Si (Fd-3m), periodically ordered alloy containing 1 C_Si per 32 Si lattice sites, Si31C (I-43m), uncharged cell, stretched in the [111] direction with all other strains free to relax by r²SCAN → bond distance r_Si–C (bond with the largest elongation, ε_tensile = 12.5%) 2.297 Å, bond distance r_Si–C (bond with the largest elongation, ε_tensile = 12.8%) 2.407 Å